First-principles data

- hexagonal SrCuAs (space group P-6m2, hexagonal): HSE06 computed band-gap energy 0.0 eV
- SiGeS2Se2 (space group P21): DD-RSH-CAM computed band-gap energy 3.7 eV
- rhombohedral InAl3BSb5 (space group R3m, rhombohedral): HSE06 computed band-gap energy 0.0 eV
- monoclinic Sc4AsSb2Bi (space group P2/m, monoclinic): PBEsol computed band-gap energy 0.0 eV
- tetragonal Zr2RuIn (space group P4/mmm, tetragonal), at a pressure of 4 GPa: WC computed band-gap energy 0.0 eV
- monoclinic CsRbLi2Sn2S4 (space group Cm, monoclinic): HSE06 (remark: doubtful: it relaxed to a cell whose proportions differ from the given one's by over 8%) computed band-gap energy 2.1 eV
- cubic ordered Ta0.5Nb0.5Mo (space group Fm-3m, cubic): HSEsol+SOC computed band-gap energy 0.0 eV
- monoclinic Be4Si3CN8 (space group C2, monoclinic), -2.4% uniaxial strain parallel to [001]: r2SCAN computed band-gap energy 4.0 eV
- trigonal MgCdSSe (space group P3m1, trigonal): GW (G0W0@PBE) computed band-gap energy 2.9 eV
- WPd3 (space group I4/mmm), -1% uniaxial strain along [110]: HSE06 computed band-gap energy 0.0 eV
- tetragonal AgTl3As2Se2 (space group P-4m2, tetragonal): PBEsol0 (remark: doubtful: the run may have ended in a false, metastable or unconverged electronic or spin state) computed band-gap energy 0.7 eV
- tetragonal Mg2CdZnO4 (space group P4mm, tetragonal), biaxially strained by -3% in the (001) plane: r2SCAN computed band-gap energy 0.7 eV